Task: estimate the r2SCAN shifted to the HSE06 gap result for monoclinic F₆PbRb₂Tl (No. 5).
Answer: long-wavelength index of refraction 2.49, ε_inf 6.18, RI at 589 nm 1.29, long-wavelength Δn 0.374, birefringence (λ = 589 nm) 0.571 and direct absorption edge (α = 1 μm⁻¹) 1.17 eV

Task: estimate the r2SCAN result for tetragonal Ag₄Al₃GaLa₂ (No. 115).
Answer: Ga 4s orbital occupancy per atom 1.2, band center ε_4s − E_F of occupied Ga states -6.35 eV, Ga 4p orbital occupancy per atom 2.4, band center ε_4p − E_F of occupied Ga states -2.60 eV, Al 3p orbital occupancy per atom 2.4 and band center ε_3p − E_F of occupied Al states -2.28 eV

Q: What does r2SCAN+U+rVV10 give for trigonal CaI₆Mn₂ (No. 162)?
A: The magnetization M is 0.00 Bohr magnetons per atom.

Q: What does r2SCAN give for Ca3Zn2 (Immm)?
A: The mean net atomic charge of Ca from Bader analysis is 1.22 e and the mean net atomic charge of Zn from Bader analysis is -1.83 e.

Task: estimate the r2SCAN+rVV10 result for Pb2SnSe3 (Immm).
Answer: average Bader volume per Pb atom 25.5 Å^3, average Bader volume per Sn atom 24.0 Å^3 and average Bader volume per Se atom 31.5 Å^3

Task: estimate the r2SCAN+U result for rhombohedral Br₆CeCsLi₂ (No. 148).
Answer: average Bader volume per Cs atom 39.4 Å^3, average Bader volume per Li atom 4.1 Å^3, average Bader volume per Ce atom 20.9 Å^3 and average Bader volume per Br atom 41.5 Å^3

Task: estimate the r2SCAN result for trigonal Ba₃Ho₂O₉W (No. 164).
Answer: NN W–O separation 1.93 angstrom, NN Ho–O separation 2.14 angstrom and NN Ba–O separation 2.89 angstrom

Task: estimate the r2SCAN result for trigonal Ba₂Cu₂F₁₁Y (No. 145).
Answer: V/N 14.5 Å³ per atom